Simulation summary

TiSi2C3(100) [No. 44], 9.4 Å film by BLYP => IP 4.17 eV